Computed values

Q: What does r2SCAN on r2SCAN+rVV10 geometries give for a free-standing (001) film of 2 cation layers cut from polar orthorhombic (Pca21) ZrO2 (polar axis c, bare, faces named by its polarization as cut) (remark: not checked against measurements; the film left that phase as it relaxed, and what it became depends on the search)?
A: The slab energy in excess of the bulk crystal divided by the total area of both surfaces is 1.319 J/m^2, the total energy relative to the bulk m-phase (P21/c) is 1148.5 meV per cation and the E_vac at the face with positive polarisation charge referenced to E_vac at the face with negative polarisation charge is 0.00 eV.

Task: estimate the r2SCAN+rVV10 result for a free-standing (101) slab of polar orthorhombic (Pca21) HfO₂ with 8 cation layers (polar axis ∥ c, HCl coverage of 3 per 36 Å² cell on each face, face signs from as-cut P) (remark: not checked against measurements; the film left that phase as it relaxed, and what it became depends on the search).
Answer: surface excess energy per unit area relative to the parent crystal and gaseous HCl at 0 K, averaged over both sides -0.062 J/m^2, energy with respect to the bulk monoclinic (P21/c) phase and isolated HCl at 0 K 27.1 meV per cation and adsorption energy per HCl relative to the bare film (negative if favorable) -1.841 eV

Task: estimate the PBEsol on r2SCAN+rVV10 geometries result for a free-standing (001) slab of tetragonal (P42/nmc) Hf₀.₅Zr₀.₅O₂ with 6 cation layers (Miller indices referred to a 3.6 × 3.6 × 5.2 Å cell, alternating Hf and Zr planes, 3 H₂O adsorbed per 26 Å² cell on each surface) (remark: not checked against measurements; the film left that phase as it relaxed, and what it became depends on the search).
Answer: surface excess energy per unit area relative to the parent crystal and gaseous H₂O at 0 K, averaged over both sides -0.666 J/m^2 and energy with respect to the bulk monoclinic (P21/c) phase and isolated H₂O at 0 K -70.9 meV per cation

Q: What does r2SCAN+rVV10 give for a substrate-free ultrathin film of anatase-type TiO₂ (parent space group I41/amd, (112) orientation, 2 cation layers) (before adsorption) (remark: not checked against measurements; the film left that phase as it relaxed, and what it became depends on the search)?
A: The slab energy in excess of the bulk crystal divided by the total area of both surfaces is 0.898 J/m^2 and the absolute value of the vacuum-level discontinuity across the film is 0.00 eV.

Task: estimate the PBEsol on r2SCAN+rVV10 geometries result for the 4-cation-layer free-standing (0001) slab of hexagonal wurtzite ZnO (P63mc) (bare, faces named by its polarization as cut) (remark: not checked against measurements; the film left that phase as it relaxed, and what it became depends on the search).
Answer: slab energy in excess of the bulk crystal divided by the total area of both surfaces 1.137 J/m^2, E − E_bulk(wurtzite, P63mc) 320.7 meV per cation and E_vac at the face with positive polarisation charge referenced to E_vac at the face with negative polarisation charge 0.00 eV